First-principles data

Calculations on dicobalt hexacarbonyl tert-butylacetylene adsorbed on Ru(0001), with a quarter layer of O in hcp hollows (2×2) (coverage 0.57 per nm², intact) with r²SCAN+rVV10 (remark: partly dissociated, with a bond stretched by over 18%; at best metastable, as a reacted form is lower in r2SCAN+rVV10; a bond of the surface opens) yield a shortest bond from adsorbate Co to surface Ru of 2.51 Å, a shortest bond from adsorbate C to surface Ru of 2.06 Å, a shortest bond from adsorbate O to surface Ru of 2.10 Å, a shortest bond from adsorbate C to surface O of 1.30 Å, a largest change in Co-Co bond length on adsorption of 0.580 Å and a largest change in Co-C bond length on adsorption of 0.375 Å.